Simulation summary

Ge1 Ir2 Sr2 (C2/c) was studied in r²SCAN, where its mean Bader atomic volume of strontium equals 18.8 Å^3, its mean Bader atomic volume of iridium equals 28.0 Å^3 and its mean Bader atomic volume of germanium equals 20.9 Å^3. C₁₆H₁₂N₂O₅Pb (C2/c) was studied in r2SCAN+rVV10, where its mean Bader atomic volume of nitrogen equals 13.8 Å^3, its mean Bader atomic volume of hydrogen equals 6.7 Å^3, its mean Bader atomic volume of lead equals 22.7 Å^3, its mean Bader atomic volume of carbon equals 9.5 Å^3 and its mean Bader atomic volume of oxygen equals 15.9 Å^3. O6 Sr2 Ta1 Zr1 (C2/m) was studied in r²SCAN, where its mean Bader atomic volume of strontium equals 16.5 Å^3, its mean Bader atomic volume of zirconium equals 10.4 Å^3, its mean Bader atomic volume of tantalum equals 9.5 Å^3 and its mean Bader atomic volume of oxygen equals 13.7 Å^3. Within r²SCAN, TiNbCP (P63mc) is found to have a mean Bader atomic volume of titanium of 8.7 Å^3, a mean Bader atomic volume of niobium of 12.0 Å^3, a mean Bader atomic volume of carbon of 12.7 Å^3 and a mean Bader atomic volume of phosphorus of 18.9 Å^3. Al1 C2 P1 Ta4 (P6̄m2) was studied in r²SCAN, where its mean Bader atomic volume of tantalum equals 13.6 Å^3, its mean Bader atomic volume of aluminum equals 17.4 Å^3, its mean Bader atomic volume of carbon equals 11.3 Å^3 and its mean Bader atomic volume of phosphorus equals 17.4 Å^3. Ag4 Bi1 Mg5 (P4/mmm) was studied in r²SCAN, where its mean Bader atomic volume of magnesium equals 6.8 Å^3, its mean Bader atomic volume of silver equals 31.1 Å^3 and its mean Bader atomic volume of bismuth equals 39.4 Å^3. Within r²SCAN, Li7Ge2 (Cmmm) is found to have a mean Bader atomic volume of lithium of 3.9 Å^3 and a mean Bader atomic volume of germanium of 53.9 Å^3. As1 Li1 Yb1 (Pnma) was studied in r²SCAN, where its mean Bader atomic volume of lithium equals 3.5 Å^3, its mean Bader atomic volume of ytterbium equals 18.0 Å^3 and its mean Bader atomic volume of arsenic equals 38.0 Å^3. Within r²SCAN, La10 Ni1 Si5 (Fmm2) is found to have a mean Bader atomic volume of lanthanum of 26.9 Å^3, a mean Bader atomic volume of nickel of 24.1 Å^3 and a mean Bader atomic volume of silicon of 31.5 Å^3. Within r2SCAN+rVV10, InGa2Te4 (P-42m) is found to have a mean Bader atomic volume of indium of 24.7 Å^3, a mean Bader atomic volume of gallium of 20.0 Å^3 and a mean Bader atomic volume of tellurium of 41.3 Å^3. Ag8 Ca3 (Im3̄m) was studied in r²SCAN, where its mean Bader atomic volume of calcium equals 16.9 Å^3 and its mean Bader atomic volume of silver equals 23.3 Å^3. Al1 Sn3 Zr2 (Amm2) was studied in r²SCAN, where its mean Bader atomic volume of zirconium equals 16.6 Å^3, its mean Bader atomic volume of aluminum equals 16.9 Å^3 and its mean Bader atomic volume of tin equals 26.8 Å^3.